DFT results

r2SCAN with semicore states run on underdense amorphous InGaZnO4 of density 4.75 g/cm³, Ga atom (bonded to 4 O at 1.81 to 1.91 Å) (the 2nd highest in coupling of 3 such), defect-free quenched configuration #6 (remark: such values missed their lab check; a learned potential made the glass; the sign means little, as η is near 1) finished: ⁷¹Ga quadrupole coupling C_Q (eQV_zz/h) = -16.4 MHz